* bare Ta(110) surface, ordered monolayer of the carboxylic acid C7H5F9O2 (R-COOH → RCOO* + ½ H2, R = 1H,1H,2H,2H-perfluorohexyl), 2.61 molecules/nm², 1 per cell: optB88-vdW on rev-vdW-DF2 geometries (remark: not checked against measurements; noisy by about 0.05 eV) φ (uncoated substrate) 4.99 eV
* pristine (110) face of RuO2, ordered monolayer of the thiol C4H10S (R-SH → RS* + H*, R = butyl, H* on a surface anion), 5.1 molecules/nm², 2 per cell: rev-vdW-DF2 (remark: not checked against measurements; r2SCAN+rVV10's magnetism here may be an artefact) φ (uncoated substrate) 5.68 eV